Simulation summary

At the PBEsol level, a 5-atom Al cluster on bare TiN(100) (lowest form found, unreacted with the surface) (remark: the same calculation in r2SCAN+rVV10 missed its lab check; a larger cell may hold a lower, longer shape) shows a −E_form per atom of the adsorbed cluster, relative to isolated adatoms (positive = stable) of 0.63 eV, an E_(N−1) + E_1 − E_N (adsorbed clusters and isolated adatom) of 0.55 eV, an energy per atom relative to the bulk metal of 0.37 eV, an E_b = (E_slab + n E_atom − E_cluster/slab)/n of 3.44 eV and a binding energy relative to separate adsorbed clusters of 3 and 2 atoms (positive if bound) of 0.86 eV.